First-principles data

Q: What does optB88-vdW give for Ti4SnS5Se5 [P3m1, trigonal]?
A: The N(E) within ~0.4 eV of EF is 0.344 states/eV per atom.

Q: What does PBEsol+DMFT give for Sc3Ru2Al [P4/mmm, tetragonal]?
A: The maximum long-time d-shell magnetic moment in the paramagnetic phase is 0.047 Bohr magnetons, the instantaneous d-shell moment (maximum over sites) is 1.437 Bohr magnetons and the quasiparticle mass enhancement is 1.048.

Q: What does PBEsol give for Rb2Sc2F4Br3Cl [I4mm, tetragonal]?
A: The formation energy per atom is -2.84 eV atom⁻¹.

Task: estimate the r2SCAN+D3(BJ) result for ordered Ge0.5Si0.5C [P-4m2, tetragonal].
Answer: calculated lowest direct bandgap 2.166 eV

Q: What does PBE0-1/3+SOC give for RbBrF2 [P63/mmc]?
A: The calculated bandgap is 6.08 eV.

Q: What does HSE06 give for RhIn2 [P4/mmm, tetragonal]?
A: The elastic-constant Debye temperature TD is 283.2 K.

Q: What does r2SCAN give for K3AlP2 [Ibam, orthorhombic]?
A: The formation energy per atom is -0.64 eV atom⁻¹.

Q: What does r2SCAN give for ordered NaGaSe0.5Te1.5 [C2, monoclinic]?
A: The minimum optical phonon frequency ω_min at the Γ point (imaginary modes negative) is 39.89 cm-1, the mean electronic dielectric constant ε∞ is 5.848 and the long-wavelength refractive index n∞ averaged over polarisation directions is 2.418.

Task: estimate the PBEsol result for CaYSn2 [Amm2].
Answer: Hill-averaged Poisson ratio 0.267, longitudinal sound speed in the polycrystalline material 4.221 km s⁻¹, aggregate shear-wave velocity VS 2.380 km s⁻¹ and elastic-constant Debye temperature TD 260.7 K

Q: What does HSE06 give for Na2PdO2 [R-3m, rhombohedral]?
A: The volume is 16.2 A^3/atom.

Task: estimate the r2SCAN result for Sr2RuZnO6 [I4/m].
Answer: minimum optical phonon frequency ω_min at the Γ point (imaginary modes negative) 50.90 cm-1

Q: What does PBEsol+D4 give for RbCl2 [I4/mmm]?
A: The volume is 32.7 A^3/atom.